Computed values

- YTiSi2O7 [C2]: r2SCAN+U rms displacement of Si along the a axis at 298 K 0.059 Å, rms vibrational amplitude of Si in the b direction at 298 K 0.064 Å, square root of the c-axis mean-square displacement (MSD) of Si at 298 K 0.060 Å, rms displacement of O along the a axis at 298 K 0.078 Å, rms vibrational amplitude of O in the b direction at 298 K 0.083 Å, square root of the c-axis mean-square displacement (MSD) of O at 298 K 0.086 Å
- AuPtRh₂Sc₄ [R-3m, #166], 197Au Mössbauer effect: r²SCAN Au Mössbauer ΔE_Q -0.16 mm/s, electric field gradient V_zz at Au -1.54 ×10²¹ V/m², Au quadrupolar asymmetry parameter η_Q 0.00
- PdBa₆N [C2/m, #12]: r2SCAN+rVV10 electric field gradient V_zz at N -0.33 ×10²¹ V/m², N quadrupolar asymmetry parameter η_Q 0.72, magnitude of C_Q(N) 0.161 MHz, highest NQR transition frequency for N 0.150 MHz
- kesterite SnZnCu₂Se₄ [I-4, #82]: GW (G0W0@HSE06) calculated bandgap energy 1.05 eV [observed: band gap = 1.05 eV (single crystal, electrolyte electroreflectance)]
- rhombohedral GeTe: r²SCAN C33 31.0 GPa, C44 27.1 GPa, C66 35.5 GPa
- Cmcm Al2TiO5(010) on Fd-3m C(110): r2SCAN+rVV10 with HSE06 band edges (remark: this method missed its lab check) VBM of the film relative to the substrate -2.38 eV, CBM of the film relative to the substrate -2.96 eV
- Sc5Co2RhIn2 [P4/mbm]: r2SCAN + spin-orbit coupling magnetocrystalline anisotropy energy per unit volume -0.16 MJ/m³, E_MCA -0.092 meV per magnetic atom
- ordered Ba₀.₂Sr₀.₈Te [I4/mmm, #139]: HSE06 + spin-orbit coupling intrinsic σ/τ at 900 K 2e-05 ×10¹⁸ per Ω m s
- Sc₂LiI₆ [P-1, #2]: r2SCAN+rVV10 shifted to the HSE06 gap direct absorption coefficient at 589 nm 5.0 per μm
- Sn6PoSe5 [C2/m]: r2SCAN+rVV10 electric field gradient V_zz at Po 4.44 ×10²¹ V/m², Po quadrupolar asymmetry parameter η_Q 0.95
- AuCuSc₄C₂ [P-6m2, #187]: r²SCAN electric field gradient V_zz at Au 13.7 ×10²¹ V/m², Au quadrupolar asymmetry parameter η_Q 0.00
- Cmcm YBO3(100) on Cmcm SnSe(010): r2SCAN+rVV10 work of separation 0.61 J/m², interface dipole (ID) -0.50 eV
- SrMg5Sb4 [P-3m1]: HSE06 + spin-orbit coupling Seebeck coefficient S (undoped, DOS scattering, 600 K) 304 uV/K, Seebeck coefficient S (undoped, DOS scattering, 900 K) 102 uV/K
- TaInCoS₃ [P2₁/m, #11]: r2SCAN + spin-orbit coupling magnetocrystalline anisotropy energy per unit volume 0.36 MJ/m³, E_MCA 0.28 meV per magnetic atom
- AuCs₆Cl₅ [C2/m, #12], 197Au Mössbauer effect: r2SCAN+rVV10 Au Mössbauer ΔE_Q -0.02 mm/s, electric field gradient V_zz at Au -0.193 ×10²¹ V/m², Au quadrupolar asymmetry parameter η_Q 0.10
- RbCoIrS3 [P21/m]: r²SCAN Co quadrupolar asymmetry parameter η_Q 0.33